DFT results

## YAl₃Ge₃ (No. 194)
r2SCAN results
energy of formation: -0.32 eV/atom

## CrGa₂ (No. 15)
r2SCAN results
energy of formation: -0.03 eV/atom

## Li₄Cr₅Ti₃O₁₆ (No. 10)
r2SCAN+U results
energy of formation: -2.66 eV/atom

## V₂B (No. 140)
r2SCAN results
energy of formation: -0.61 eV/atom

## columbite calcium metaniobate
r2SCAN results
energy of formation: -3.13 eV/atom
expt.: formation enthalpy -2675.2 kJ/mol (298 K)

## ZnNiF₅ (No. 15)
r2SCAN+U results
energy of formation: -2.14 eV/atom

## CdZn₂S₃ (No. 44)
HSE06 results
energy of formation: -0.90 eV/atom

## Mg₃TiNi₂ (No. 227)
r2SCAN results
energy of formation: -0.25 eV/atom

## lithium chromate(V) (No. 31)
r2SCAN+U results
energy of formation: -2.17 eV/atom

## La₂Al₂Ge₃ (No. 12)
r2SCAN+rVV10 results
energy of formation: -0.69 eV/atom

## Ba4As3 (I-43d)
r2SCAN+rVV10 results
energy of formation: -1.32 eV/atom

## Li₄Fe₃Ti₃Sn₂O₁₆ (No. 8)
r2SCAN+U results
energy of formation: -2.39 eV/atom